Simulation summary

formula	system	theory	remark	result
Si vacancy near the SiO2/Si(111) interface	Δz = 1.9 Å into Si from interface 1, site with coordination 4 (all Si)	HISS	one site in one model; a metastable level in HSE06; a nearby site is lower; a lower state of another sort isn't counted; the carrier is trapped on other atoms nearby; the same calculation in HSE06 missed its lab check	-1/-2 trap level above the silicon valence band edge 1.35 eV
Ti on Si's site near the interface of Si4O5N2 on Si(001)	3.1 Å into the Si from interface 1	HSE06 hybrid DFT	one site in one model	0/-1 trap level above the silicon valence band edge 0.87 eV
a Si vacancy near the interface of Si3N4 on Si(001)	5.4 Å into the Si from interface 1, at a site bonded to 4 Si	TASK	one site in one model; one charge is only metastable; the same calculation in HSE06 missed its lab check	+2/+1 trap level above the silicon valence band edge -0.41 eV; +1/0 trap level above the silicon valence band edge -0.37 eV
O vacancy near an interface of the HfO2/SiO2/Si(110) stack	site bound to 2 Si in amorphous SiO2, 0.2 Å from interface 1, where SiO2 meets the upper (110) face of silicon	HSE06 hybrid DFT	one site in one model; one charge is only metastable; not converged with the cell's size; this method missed its lab check	-1/-2 trap level above the silicon valence band edge 1.33 eV; energy from the -1/-2 defect level up to the conduction band minimum of silicon -0.20 eV; defect level (-1/-2) above EV of a-SiO2 4.87 eV; CTL (-1/-2) depth below the a-SiO2 CBM 2.60 eV; defect level (-1/-2) above EV of a-HfO2 4.18 eV; CTL (-1/-2) depth below the a-HfO2 CBM 1.37 eV
O vacancy near an interface of the Hf0.5Zr0.5O2/SiO2/Si(001) stack	0.1 Å into the amorphous SiO2 from interface 2, the first interface of SiO2 with Hf0.5Zr0.5O2	TASK	one site in one model; one charge is only metastable; the same calculation in HSE06 missed its lab check	+1/0 trap level above the silicon valence band edge 1.06 eV
H_i near the interfaces of the ZrO2/SiO2/Si(001) stack	1.6 Å inside the amorphous ZrO2 layer from interface 3 (second SiO2/ZrO2 boundary), coordinated by 1 O when q = +1 and by 2 Zr when q = -1	TASK	one site in one model; its depth differs with its charge; the same calculation in HSE06 missed its lab check	+1/-1 trap level above the silicon valence band edge 0.35 eV
substitutional B on the Si site near the Si(001) surface covered with HfO2	0.0 Å into amorphous HfO2 from interface 1, the upper Si(001) face against HfO2	HSE06 hybrid DFT	one site in one model; a metastable level; this method missed its lab check	0/-1 trap level above the silicon valence band edge 0.40 eV
a Si dangling bond (backed by three Si) with B in place of the Si near the interface of Si2N2O on Si(001)	1.0 Å into the Si from interface 2	TASK	one site in one model; the same calculation in HSE06 missed its lab check	0/-1 trap level above the silicon valence band edge 0.71 eV